Computed values

We ran transition-state theory on r²SCAN+rVV10 (no better than guessing on published processes) on the initial uptake of Hf(NO3)4 after the inhibitor acetic acid (100 Pa; a layer with a one-molecule gap in each cell wherever it stays) on bare W(110) versus amorphous Si$_3$N$_4$ with 4.3 NH$_2$ and 4.3 NH per nm² (p$_{precursor}$ = 10 Pa) (remark: this method missed its lab check on sticking probabilities; first steps on ideal surfaces, not a film's selectivity; one patch of a glass that a learned potential made; the limits are for a further step that takes 1 s or no time; the slab has a lower form; this approach missed its lab check on selectivity; uptake on W(110) is rough) and found that its lower limit of log10 of the uptake rate on W(110) over that on Si3N4 (150 °C) is 0.0 and its upper limit of log10 of the uptake rate on W(110) over that on Si3N4 (150 °C) is 5.7. We ran binary-encounter-Bethe (BEB) theory on Hartree-Fock orbitals with an ωB97M-V threshold on gaseous AlMe2(tBu) (name: (tert-butyl)dimethylaluminium) (remark: not checked against measurements) and found that its peak total electron-impact ionization cross section is 20.0 Å² and its electron energy at the peak of the ionization cross section is 70 eV.